Simulation summary

Crystal, System, Method, Remark, Result
bare TiN(100), "surface Ti atom (bonded to 5 N, and to I of the adsorbate; level with the adsorbate-free surface's top heavy atom; one of 4 alike) beside intact adsorbed SiI4, coverage 0.86 per nm²", r2SCAN on r2SCAN+rVV10 geometries, "partly dissociated, with a bond stretched by over 18%; at best metastable, as a reacted form is lower", Bader atomic charge q(Ti) in the electronic ground state 1.87 e; q_Bader(Ti) with the core hole (hole charge included) 1.48 e
"chlorinated rutile TiO2(110), with 2.6 terminal Cl and 2.6 bridging Cl per nm²", "surface Ti atom (bonded to 5 O, and to F of the adsorbate; 2.2 Å below the adsorbate-free surface's top heavy atom) beside reacted F2 (split into 2 × F (on Ti)), coverage 0.87 per nm²", r2SCAN on r2SCAN+rVV10 geometries, "other products may be lower; less sure, as electrons probably drifted into a level that the hole pulls down", q_Bader(Ti) with the core hole (hole charge included) 2.16 e